DFT results

Crystal  System  Method  Result
4H-SiC  substitutional phosphorus impurity at the silicon site paired with a substitutional magnesium impurity at the silicon site, 4H polytype, charge +1, spin 1, on the quasi-cubic site of Si and the quasi-cubic site of Si, about C1 symmetry, nucleus: C with 4 Si at 1.88 to 1.90 Å, 2.88 Å from the atom with the most spin  HSE06  A(¹³C) principal value (smallest in magnitude) 1.86 MHz; middle principal component of the carbon-13 HFC tensor (ordered by magnitude) 2.09 MHz; largest-magnitude principal value of the ¹³C hyperfine tensor 14.4 MHz; core-polarization correction to the ¹³C Fermi-contact hyperfine coupling -4.66 MHz
clean Mo(110) surface  band of the antisymmetric C-H stretch of CH3 bonded to O (2 modes per cell) at the reacting site before the step OMe* + H* → MeOH (earlier: MeOH dissociates at a bond to H), supercell cross-section 1.1 nm²  rev-vdW-DF2  mean bond length ⟨r⟩ of the stretching bonds 1.102 Å